Computed values

| Crystal | Symmetry | Case | Method | Remark | Result |
|---|---|---|---|---|---|
| wurtzite gallium nitride | P6<sub>3</sub>mc | boron-boron pair (B<sub>Ga</sub>–B<sub>Ga</sub>), charge +1, C1 symmetry, local vibrational mode: the 9th highest of 13 found about its light atoms, in a phonon gap | DFT-r2SCAN | its lab check passed, but had no case like this; further local modes may be missing | harmonic isotope shift for ¹¹B → ¹⁰B at both B atoms of the defect 4.0 1/cm |
| amorphous In-Zn-O with In:Zn = 2:1 | - | In atom (neighbours O at 2.12, 2.13, 2.13 and 2.16 Å; H at 1.78 Å; nearest metal Zn at 3.03 Å; 1.78 Å from the defect) at an O vacancy holding one H (charge -1; as H on metal; the missing O was bonded to 3 In; nearest metals In at 1.9 Å, In at 2.0 Å, In at 2.7 Å, Zn at 3.0 Å and Zn at 3.1 Å) | HSE06 ΔSCF on r2SCAN geometries | not checked against measurements; a learned potential made the glass; it may ionize in a larger cell; metals trap two of the electrons, and in HSE06 such forms are almost never as stable as charge +1; without the cell's charged background, about 0.2 eV higher per unit of positive charge | In 3d chemical shift in binding energy, referenced to the average of all In sites in the defect-free film 0.19 eV |
| wurtzite AlN with Ca on 16.7% of the cation sites and Hf on 16.7% of the cation sites | - | (0001) film at +3% biaxial strain, one quasi-random Al32Ca8Hf8N48 cell, lowest unconstrained path found for polarization reversal in 48 formula units | HSE06 on r2SCAN+rVV10 geometries | not checked against measurements | polarization switching barrier 35.8 meV per formula unit |
| Si vacancy with added 3 H near the interface of HfO<sub>2</sub> on Si(001) | - | interface 1 (HfO<sub>2</sub> on the upper Si(001) face), 3.1 Å into the Si | DFT-HSE06 | one site in one model; not checked against measurements | binding energy (positive if bound) relative to 3 separate atoms of interstitial H 7.9 Å into the Si (Fermi level at the CBM of Si) 5.68 eV |
| unterminated diamond(001) surface in its 2×1 reconstruction | - | neutral Al atom on C's site, 1.01 nm² simulation cell | r2SCAN+rVV10 | a structure isn't fully relaxed; its electronic state is in doubt | average Al–host bond length, fourth atomic layer, between dimer rows 2.06 Å |
| N_O-H complex near the a-Al<sub>2</sub>O<sub>3</sub>/a-In<sub>3</sub>GaZn<sub>2</sub>O<sub>8</sub> interface | - | z = 2.4 Å into amorphous In<sub>3</sub>GaZn<sub>2</sub>O<sub>8</sub>, with z = 0 at interface 1 | DFT-r2SCAN | one site in one model; includes a wider rearrangement of the stack; its depth differs with its charge; the passivant doesn't stay bonded at the defect; not checked against measurements | ΔE of the passivation reaction with H<sub>2</sub> molecules as reference, E<sub>F</sub> = midgap of a-In<sub>3</sub>GaZn<sub>2</sub>O<sub>8</sub> (ΔE < 0 exothermic) -0.72 eV |
| atomic I adsorbed on Si-terminated TaSi<sub>2</sub>(10-12) precovered with 11.8 Si per nm² | - | periodic surface cell of 1.53 square nanometres | r2SCAN+rVV10//rev-vdW-DF2 | the same calculation in rev-vdW-DF2 missed its lab check on clean surfaces | E<sub>ads</sub> (negative if bound) -2.71 eV |
| alpha-quartz SiO2 | P3221 | Al on Si's site next to Ga on Si's site, in its lowest form at each charge | DFT-r2SCAN | the pair may not be bound; not checked against measurements | lowest principal value of the force dipole tensor at defect charge q = -2, Fermi level at the top of the valence band (positive when it dilates the crystal) 1.4 eV; middle principal elastic dipole moment at charge -2, Fermi level at VBM (sign convention: positive expands the crystal) 3.2 eV; largest principal value of the elastic dipole tensor in charge state -2 with the Fermi level at the VBM (positive for lattice expansion) 6.0 eV |